DFT-r2SCAN run on W2V2CN3 (#25), (001) plane strained biaxially by +2%, remaining dimensions unchanged finished: density of electronic states g(E) within roughly 0.2 eV on either side of the Fermi level = 0.294 states/eV per atom